First-principles data

Within rev-vdW-DF2, the CH/CoSi(100) adsorption system (Co/Si-terminated, precovered with 12.8 Si atoms nm⁻²) (1.17 nm² of surface per periodic cell) is found to have a nearest-neighbour C_ads–Si_surf distance of 1.78 Å and a d(C–H) in the adsorbate of 1.09 Å. Within rev-vdW-DF2, SiOC(CH3)(CHC(CH3)(O)) adsorbed on Ni/Si-terminated NiSi(010) (axes b < a < c) (remark: some starts fell apart, so it may be short-lived) is found to have a nearest-neighbour C_ads–Si_surf distance of 1.99 Å, a nearest-neighbour O_ads–Si_surf distance of 1.68 Å, a nearest-neighbour Si_ads–Ni_surf distance of 2.22 Å, a shortest silicon-silicon bond from adsorbate to surface of 2.37 Å, a longest C-C bond length in the adsorbate of 1.53 Å and a maximum C-O bond length within the adsorbate of 1.45 Å. CHCC on a tetragonal MoSi2(110) surface terminated by both Mo and Si atoms was studied in rev-vdW-DF2, where its nearest-neighbour C_ads–Si_surf distance equals 1.88 Å, its nearest-neighbour C_ads–Mo_surf distance equals 2.31 Å, its longest C-C bond length in the adsorbate equals 1.39 Å and its d(C–H) in the adsorbate equals 1.08 Å. adsorbed SiH3CH2CHCH2 on the Si-terminated (011) facet of PtSi (axes chosen so that b < a < c) was studied in rev-vdW-DF2, where its nearest-neighbour C_ads–Si_surf distance equals 1.93 Å, its longest C-C bond length in the adsorbate equals 1.57 Å, its d(C–Si) in the adsorbate equals 1.90 Å and its maximum Si-H bond length within the adsorbate equals 1.50 Å. Within rev-vdW-DF2, CH2 adsorbed on Si/Ti-terminated C54-TiSi2(131) (axes a < b < c) is found to have a nearest-neighbour C_ads–Si_surf distance of 1.88 Å, a nearest-neighbour C_ads–Ti_surf distance of 2.23 Å, a nearest-neighbour H_ads–Ti_surf distance of 2.10 Å and a maximum C-H bond length within the adsorbate of 1.12 Å. HCN adsorbed on Si-terminated HfSi(210) (axes b < c < a) was studied in rev-vdW-DF2, where its nearest-neighbour C_ads–Si_surf distance equals 1.93 Å, its nearest-neighbour C_ads–Hf_surf distance equals 2.34 Å, its nearest-neighbour N_ads–Si_surf distance equals 1.93 Å, its nearest-neighbour N_ads–Hf_surf distance equals 2.11 Å, its d(C–H) in the adsorbate equals 1.10 Å and its d(C–N) in the adsorbate equals 1.44 Å. Within rev-vdW-DF2, CH3NHCH adsorbed on Si-terminated MnP-type RhSi(011) (axes b < a < c) is found to have a nearest-neighbour C_ads–Si_surf distance of 1.87 Å, a d(C–H) in the adsorbate of 1.10 Å, a maximum C-N bond length within the adsorbate of 1.45 Å and a d(N–H) in the adsorbate of 1.03 Å. Within rev-vdW-DF2, CH2C(CH)CH/RuSi(110) (CsCl-type, Ru/Si-terminated) is found to have a nearest-neighbour C_ads–Si_surf distance of 1.84 Å, a nearest-neighbour C_ads–Ru_surf distance of 2.07 Å, a maximum C-H bond length within the adsorbate of 1.11 Å and a longest C-C bond length in the adsorbate of 1.46 Å. Within rev-vdW-DF2, pyrrole adsorbed on bare CoSi2(111), ending in a Si-Co-Si trilayer (associative (non-dissociative) adsorption at 0.91 nm⁻²) is found to have a shortest interfacial C-Si bond, adsorbate C to substrate Si of 2.20 Å. surface-bound CH3NC(CH2)NCH3 on silicon-terminated NiSi2(111) was studied in rev-vdW-DF2, where its nearest-neighbour C_ads–Si_surf distance equals 2.03 Å, its nearest-neighbour N_ads–Si_surf distance equals 1.84 Å, its carbon–carbon bond length in the adsorbate equals 1.46 Å and its maximum C-N bond length within the adsorbate equals 1.48 Å. Within rev-vdW-DF2, C2H5 adsorbed on Si-terminated t-WSi2(112) is found to have a nearest-neighbour C_ads–Si_surf distance of 1.91 Å, a d(C–H) in the adsorbate of 1.10 Å and a carbon–carbon bond length in the adsorbate of 1.53 Å. pyrrole adsorbed on bare Si(100), with buckled dimers (p(2×2)) (associative (non-dissociative) adsorption at 0.85 nm⁻²) was studied in r2SCAN+rVV10, where its shortest interfacial C-Si bond, adsorbate C to substrate Si equals 1.97 Å, its largest change in carbon-carbon bond length on adsorption equals 0.191 Å, its maximum change in C–N bond length upon adsorption equals 0.103 Å and its maximum change in C–H bond length upon adsorption equals 0.015 Å. adsorbed CH3CCH on the Si-terminated (011) facet of IrSi (axes chosen so that b < a < c) was studied in rev-vdW-DF2, where its nearest-neighbour C_ads–Si_surf distance equals 1.88 Å, its nearest-neighbour C_ads–Ir_surf distance equals 2.25 Å, its d(C–H) in the adsorbate equals 1.10 Å and its longest C-C bond length in the adsorbate equals 1.51 Å. Within rev-vdW-DF2, CH3CH2C* on Si-terminated TiSi(210) (cell axes b < c < a) is found to have a nearest-neighbour C_ads–Si_surf distance of 1.91 Å, a nearest-neighbour C_ads–Ti_surf distance of 2.05 Å, a nearest-neighbour H_ads–Ti_surf distance of 2.04 Å, a longest C-C bond length in the adsorbate of 1.53 Å and a maximum C-H bond length within the adsorbate of 1.17 Å. CH2* on ScSi(010) (Sc/Si termination, cell with c < a < b) was studied in rev-vdW-DF2 (remark: the program warned about an electronic state), where its nearest-neighbour C_ads–Si_surf distance equals 1.95 Å, its nearest-neighbour C_ads–Sc_surf distance equals 2.41 Å and its maximum C-H bond length within the adsorbate equals 1.12 Å. cyclo[CCCHCHCH](ads) on NbSi2(10-12), Si-terminated was studied in rev-vdW-DF2 (remark: the surface itself rearranges), where its nearest-neighbour C_ads–Si_surf distance equals 1.87 Å, its nearest-neighbour C_ads–Nb_surf distance equals 2.29 Å, its longest C-C bond length in the adsorbate equals 1.48 Å and its d(C–H) in the adsorbate equals 1.09 Å. CH3 on 2×1-reconstructed Si0.5Ge0.5(100) with both atoms of each dimer capped by one H (associative (non-dissociative) adsorption at 0.82 nm⁻²) was studied in r2SCAN+rVV10 (remark: one random arrangement of the alloy; at best metastable, as a reacted form is lower in r2SCAN+rVV10; a bond of the surface opens), where its shortest interfacial C-Si bond, adsorbate C to substrate Si equals 1.88 Å and its maximum change in C–H bond length upon adsorption equals 0.014 Å. Within rev-vdW-DF2, surface-bound CH3CH2CH on silicon-terminated Mo3Si(110) is found to have a nearest-neighbour C_ads–Si_surf distance of 1.90 Å, a nearest-neighbour C_ads–Mo_surf distance of 2.20 Å, a maximum C-H bond length within the adsorbate of 1.11 Å and a longest C-C bond length in the adsorbate of 1.53 Å. Within rev-vdW-DF2, surface-bound CH3CCH on silicon-terminated Mo5Si3(110) is found to have a nearest-neighbour C_ads–Si_surf distance of 1.85 Å, a nearest-neighbour C_ads–Mo_surf distance of 2.44 Å, a d(C–H) in the adsorbate of 1.10 Å and a longest C-C bond length in the adsorbate of 1.50 Å.